First-principles data

Q: What does r2SCAN+rVV10 give for amorphous Ga0.26Ge0.4Se0.34 (remark: a learned potential made the glass)?
A: The mass density is 4.990 g/cm^3, the Young's modulus is 58.5 GPa, the average coordination number is 3.56, the average bond length is 2.471 Å and the formation energy per atom (E_form) is -0.207 eV per atom.

Task: estimate the hybrid DFT (HSE06) result for amorphous S-Si-Ge (20 at.% Si and 10 at.% Ge, balance S) (remark: a learned potential made the glass).
Answer: computed band gap (tail states excluded) 3.64 eV

Task: estimate the r2SCAN+rVV10 result for amorphous B65Mg27Al8 oxide (remark: a learned potential made the glass).
Answer: mass density 2.453 g/cm^3, Young's modulus 71.8 GPa, average number of nearest neighbors per cation 3.77, average bond length 1.660 Å and formation energy per atom (E_form) -2.70 eV per atom

Task: estimate the DFT (r2SCAN) result for amorphous Co0.68Mo0.1P0.22 (remark: a learned potential made the glass).
Answer: mass density 8.238 g/cm^3, average coordination number 11.9, average bond length 2.511 Å and formation energy per atom (E_form) -0.110 eV per atom

Task: estimate the DFT (r2SCAN) result for amorphous lanthanum zirconium oxynitride (Zr/(La+Zr) = 0.5, N/(N+O) = 0.3) (remark: a learned potential made the glass).
Answer: DC dielectric constant 25.6

Task: estimate the DFT (r2SCAN) result for amorphous silicon strontium barium oxynitride (Sr/(Si+Sr+Ba) = 0.28, Ba/(Si+Sr+Ba) = 0.16, N/(N+O) = 0.48) (remark: a learned potential made the glass).
Answer: DC dielectric constant 11.3

Task: estimate the r2SCAN with HSE06's shift result for amorphous Sb0.34Te0.66 (remark: a learned potential made the glass).
Answer: n at 1550 nm 5.116

Task: estimate the a learned potential result for amorphous La0.45Si0.33Al0.22O1.66.
Answer: mass density 4.479 g/cm^3, atomic number density 68.91 atoms/nm³ and coordination number averaged over all cations 5.494

Q: What does r2SCAN+rVV10 give for amorphous Si0.4Se0.32S0.28 (remark: a learned potential made the glass)?
A: The mass density is 2.567 g/cm^3, the Young's modulus is 16.9 GPa, the average coordination number is 2.80, the average bond length is 2.239 Å and the formation energy per atom (E_form) is -0.428 eV per atom.

Task: estimate the r2SCAN+rVV10 result for amorphous Zr0.7La0.3O1.85 (remark: a learned potential made the glass).
Answer: mass density 5.738 g/cm^3, Young's modulus 117 GPa, average number of nearest neighbors per cation 6.61, average bond length 2.246 Å and formation energy per atom (E_form) -3.71 eV per atom

Q: What does r2SCAN+rVV10 give for melt-quenched amorphous Te-Se-P (43 at.% Se and 5 at.% P, balance Te) (remark: a learned potential made the glass)?
A: The mass density is 5.056 g/cm^3, the Young's modulus is 17.0 GPa, the average coordination number is 2.17, the average bond length is 2.599 Å and the formation energy per atom (E_form) is 0.0935 eV per atom.

Task: estimate the r2SCAN with HSE06's shift result for amorphous Ta0.73La0.27O2.23 (remark: a learned potential made the glass).
Answer: computed Tauc gap energy ET 4.77 eV and n at 633 nm 2.039

Task: estimate the r2SCAN with HSE06's shift result for amorphous Sb40As15Se33S12 (remark: a learned potential made the glass).
Answer: n at 1550 nm 3.701

Q: What does r2SCAN+rVV10 give for amorphous Zn0.69In0.31Ox (remark: a learned potential made the glass)?
A: The mass density is 6.098 g/cm^3, the Young's modulus is 97.6 GPa, the average number of nearest neighbors per cation is 4.56, the average bond length is 2.049 Å and the formation energy per atom (E_form) is -1.61 eV per atom.

Q: What does DFT (r2SCAN) give for amorphous Ga69Zn19In12 oxide (remark: a learned potential made the glass)?
A: The DC dielectric constant is 12.7.

Q: What does DFT (r2SCAN) give for amorphous Si0.54K0.3B0.16O1.47 (remark: a learned potential made the glass)?
A: The DC dielectric constant is 6.01.

Task: estimate the r2SCAN with HSE06's shift result for amorphous silicon zirconium yttrium oxynitride (Zr/(Si+Zr+Y) = 0.14, Y/(Si+Zr+Y) = 0.09, N/(N+O) = 0.47) (remark: a learned potential made the glass).
Answer: computed Tauc gap energy ET 3.78 eV and n at 633 nm 1.906

Q: What does r2SCAN with HSE06's shift give for amorphous N50Si40H10 at 2.869 g/cm³ (remark: a learned potential made the glass; this method failed a lab check: refractive index)?
A: The n at 633 nm is 2.104.

Task: estimate the r2SCAN with HSE06's shift result for amorphous In0.09Si0.36As0.06Se0.49 (remark: a learned potential made the glass).
Answer: n at 1550 nm 2.597

Q: What does DFT (r2SCAN) give for amorphous Fe70B20Co10 (remark: a learned potential made the glass)?
A: The mass density is 7.465 g/cm^3, the average coordination number is 12.3, the average bond length is 2.470 Å and the formation energy per atom (E_form) is 0.0172 eV per atom.

Q: What does r2SCAN+rVV10 give for amorphous Si0.18Sb0.5Te0.32 (remark: a learned potential made the glass)?
A: The mass density is 5.461 g/cm^3, the Young's modulus is 27.5 GPa, the average coordination number is 2.92, the average bond length is 2.755 Å and the formation energy per atom (E_form) is 0.0907 eV per atom.

Task: estimate the r2SCAN with HSE06's shift result for amorphous B50Y32Al18 oxynitride with 20% N (remark: a learned potential made the glass).
Answer: computed Tauc gap energy ET 4.93 eV and n at 633 nm 1.823

Q: What does r2SCAN+rVV10 give for amorphous As0.05Te0.1Se0.45S0.4 (remark: a learned potential made the glass)?
A: The mass density is 3.631 g/cm^3, the Young's modulus is 12.4 GPa, the average coordination number is 2.09, the average bond length is 2.312 Å and the formation energy per atom (E_form) is 0.0953 eV per atom.

Task: estimate the r2SCAN+rVV10 result for amorphous Bi0.66Pb0.34O1.33 (remark: a learned potential made the glass).
Answer: mass density 8.142 g/cm^3, Young's modulus 30.2 GPa, average number of nearest neighbors per cation 4.43, average bond length 2.270 Å and formation energy per atom (E_form) -1.23 eV per atom